At the r2SCAN+rVV10 level, La2Ag3Al [Fmmm, orthorhombic] shows a density of states within about 0.4 eV of the Fermi level of 0.720 states/eV per atom.
According to LDA, TaNb3Pt4Si4 [Pm, monoclinic] has a density of states within about 0.4 eV of the Fermi level of 0.564 states/eV per atom.
At the PBEsol level, FeNb2S6 [Cc, monoclinic] shows a density of states within about 0.4 eV of the Fermi level of 0.378 states/eV per atom, a spin polarisation near the Fermi level of 12.09 % and a largest spin moment on one atom of 1.099 μB.
According to PBEsol, Ba2Mg4Au2ZnCd [P4mm] (remark: doubtful) has a density of states within about 0.4 eV of the Fermi level of 0.585 states/eV per atom.
According to vdW-DF, Ca4Cu8PbGeAs6 [I-42m, tetragonal] has a density of states within about 0.4 eV of the Fermi level of 0.275 states/eV per atom.
According to GFN1-xTB (tight binding), Ti2Pt3S3Se7 [P3m1, trigonal] (+5.4% shear strain between [11-20] and [1-100]) has a density of states within about 0.4 eV of the Fermi level of 0.858 states/eV per atom.
At the r2SCAN level, Y2AsSb [P-3m1, trigonal] shows a density of states within about 0.4 eV of the Fermi level of 0.143 states/eV per atom and an energy relative to the P63/mmc order of 36.28 meV/atom.
At the PBEsol level, Co3AuSn2 [P-3m1] (spins alternating (11-20) planes) shows a density of states within about 0.4 eV of the Fermi level of 0.920 states/eV per atom, a largest spin moment on one atom of 0.466 μB and an energy relative to the ferromagnetic start of 5.53 meV per Co atom.
According to vdW-DF2, Cu2ZnPbTe4 [Aem2] (on the lattice of Cu2ZnGeTe4) has a density of states within about 0.4 eV of the Fermi level of 0.412 states/eV per atom.
At the WC level, TaAg2Al2Ge [I4/mmm, tetragonal] (on the lattice of TaNi2Al2Ge) shows a density of states within about 0.4 eV of the Fermi level of 0.466 states/eV per atom.
At the r2SCAN level, Cu3SbTe4 [Pmm2, orthorhombic] (Aem2 order) shows a density of states within about 0.4 eV of the Fermi level of 0.445 states/eV per atom.
According to HSE06, MgCdY6In4 [P4/mmm] has a density of states within about 0.4 eV of the Fermi level of 0.482 states/eV per atom.